Simulation summary

* PdP2H2 in P21/c: r2SCAN+rVV10 net magnetization 0.00 Bohr magnetons per atom